Simulation summary

| compound | symmetry | functional | remark | heat of formation [eV atom⁻¹] |
|---|---|---|---|---|
| BeCuAgGeTe4 | I-4 | DFT-r2SCAN | - | -0.15 |
| Al1 La1 Lu1 O6 Y1 | R3 | r2SCAN+D3(BJ) | doubtful: it includes the strain energy of another functional's geometry | -3.69 |
| C1 Hf2 Ti2 | P$\bar{3}$m1 | DFT-PBEsol | - | -0.33 |
| Ca2 Sn1 Te3 | P$\bar{3}$m1 | MACE-MPA-0 (machine-learned potential) | - | -1.20 |
| Ag2 Al1 Y3 | P4/mmm | SCAN | doubtful: it includes the strain energy of another functional's geometry | -0.44 |
| ordered In$_{0.5}$Al$_{0.5}$Se | Cm | PET-OMAD-S+D3(BJ) (machine-learned potential) | doubtful: it relaxed to a cell whose proportions differ from the given one's by over 8% | -0.58 |
| Ge1 Ni5 Sn1 | P4/mmm | AM05 | - | -0.23 |
| AlAsS3Se | P1 | r2SCAN+D3(BJ) | doubtful: it includes the strain energy of another functional's geometry | -0.54 |
| ordered Cs$_{0.5}$Rb$_{0.5}$YSe$_2$ | P$\bar{6}$m2 | PET-OMAD-S (machine-learned potential) | - | -1.76 |
| Ag1 Ge2 Sr1 Zn1 | I$\bar{4}$m2 | optPBE-vdW | - | -0.38 |
| Sc2InGaN4 | Cmmm | TPSS | doubtful: it includes the strain energy of another functional's geometry | -0.91 |
| Ir1 Ni1 Ru2 | Pmm2 | rSCAN | doubtful: it includes the strain energy of another functional's geometry | 0.06 |
| Hf1 N1 Y1 Zr2 | P4/mmm | MS2 | doubtful: it includes the strain energy of another functional's geometry | -0.62 |
| P3 Pd1 Si2 | Imm2 | MACE-MPA-0 (machine-learned potential) | - | -0.28 |
| ordered In$_{0.75}$Ga$_{0.25}$Bi | P$\bar{4}$m2 | PET-OMAD-S (machine-learned potential) | - | 0.06 |
| Rh1 Ta1 | P4/mmm | DFT-HSE06 | doubtful: it includes the strain energy of another functional's geometry | -0.61 |
| MgZnHg2SeTe3 | Pmm2 | SCAN | doubtful: it includes the strain energy of another functional's geometry | -0.47 |
| BaScF5 | P4/mmm | RPA@r2SCAN | - | -4.09 |
| ordered Sc$_{0.5}$In$_{0.5}$N | R3m | rSCAN | doubtful: it includes the strain energy of another functional's geometry | -0.97 |
| ordered SbNTe$_{0.5}$Se$_{0.5}$ | P$\bar{1}$ | PBEsol+D3(BJ) | doubtful: it includes the strain energy of another functional's geometry | 0.11 |
| ordered Rb$_{0.5}$K$_{0.5}$TlBr$_{0.5}$Cl$_{1.5}$ | Pm | LAK | doubtful: it includes the strain energy of another functional's geometry | -1.79 |
| Al3 Sc2 | P4/m | PET-MAD-S 1.6 (machine-learned potential) | - | -0.45 |
| Al2 Ga3 Sc1 | P$\bar{3}$m1 | WC | - | -0.27 |
| N2 P1 Rb1 | Fd$\bar{3}$m | RPA@r2SCAN | doubtful: it includes the strain energy of another functional's geometry | -0.52 |
| Ag2SnSTe2 | Cmc21 | DFT-r2SCAN | - | -0.20 |
| Pb3 Se1 Sn1 Te3 | R3m | DFT-PBEsol | - | -0.39 |
| Au1 Pt3 | P4/mmm | DFT-HSE06 | - | 0.04 |
| Cd3 S2 Se1 | Cmc2$_1$ | OFR2 | doubtful: it includes the strain energy of another functional's geometry | -0.71 |
| Al1 Ca1 N3 Sr2 | P4/mmm | BEEF-vdW | - | -0.69 |
| GaGeSi6 | R3 | optB88-vdW | doubtful: it includes the strain energy of another functional's geometry | 0.19 |
| RbLiPdF6 | P312 | DFT-HSE06 | doubtful: it includes the strain energy of another functional's geometry | -2.19 |
| Al1 As2 In2 N1 | P3m1 | DFT-HSE06 | - | -0.11 |